DFT results

Calculations on Ba2CaO6Pd3 (Fmmm) with r2SCAN yield a Ca-site V_zz of -0.16 ×10²¹ V/m², an asymmetry parameter of the electric field gradient at Ca of 0.83, a Ca quadrupolar coupling constant C_Q (absolute value) of 0.158 MHz and a highest Ca NQR frequency of 0.031 MHz.
With r²SCAN+rVV10, we obtain for Br6CdZr (P-31c) a Br-site V_zz of -14.5 ×10²¹ V/m², an asymmetry parameter of the electric field gradient at Br of 0.27, a Br quadrupolar coupling constant C_Q (absolute value) of 108 MHz and a highest Br NQR frequency of 54.9 MHz.
Calculations on Co2NiTi3 (P4/mmm) with r2SCAN yield a Co-site V_zz of 0.09 ×10²¹ V/m², an asymmetry parameter of the electric field gradient at Co of 0.00, a Co quadrupolar coupling constant C_Q (absolute value) of 0.878 MHz, a highest Co NQR frequency of 0.188 MHz, a Ni-site V_zz of -0.41 ×10²¹ V/m² and an asymmetry parameter of the electric field gradient at Ni of 0.00.
Calculations on TiW7 (R-3m) with r2SCAN yield a Ti-site V_zz of 1.21 ×10²¹ V/m², an asymmetry parameter of the electric field gradient at Ti of 0.00, a Ti quadrupolar coupling constant C_Q (absolute value) of 7.24 MHz and a highest Ti NQR frequency of 1.55 MHz.
Calculations on O5SrTiV (C2/c) with r²SCAN+U yield a Sr-site V_zz of 10.3 ×10²¹ V/m², an asymmetry parameter of the electric field gradient at Sr of 0.06, a Sr quadrupolar coupling constant C_Q (absolute value) of 76.0 MHz, a highest Sr NQR frequency of 12.7 MHz, a Ti-site V_zz of -8.41 ×10²¹ V/m² and an asymmetry parameter of the electric field gradient at Ti of 0.24.
Calculations on AsF7Zn (Imma) with r2SCAN yield a Zn-site V_zz of -10.1 ×10²¹ V/m², an asymmetry parameter of the electric field gradient at Zn of 0.00, a Zn quadrupolar coupling constant C_Q (absolute value) of 29.8 MHz, a highest Zn NQR frequency of 8.94 MHz, an As-site V_zz of -9.09 ×10²¹ V/m² and an asymmetry parameter of the electric field gradient at As of 0.10.
Calculations on SrThP2S8 (P42/mbc) with r²SCAN+rVV10 yield a Sr-site V_zz of -1.40 ×10²¹ V/m², an asymmetry parameter of the electric field gradient at Sr of 0.78, a Sr quadrupolar coupling constant C_Q (absolute value) of 10.3 MHz, a highest Sr NQR frequency of 1.63 MHz, a Th-site V_zz of 10.3 ×10²¹ V/m² and an asymmetry parameter of the electric field gradient at Th of 0.00.
With r2SCAN, we obtain for CuHf2Ni2 (Immm) a Hf-site V_zz of -2.44 ×10²¹ V/m², an asymmetry parameter of the electric field gradient at Hf of 0.24, a Hf quadrupolar coupling constant C_Q (absolute value) of 199 MHz, a highest Hf NQR frequency of 42.4 MHz, a Ni-site V_zz of 4.78 ×10²¹ V/m² and an asymmetry parameter of the electric field gradient at Ni of 0.38.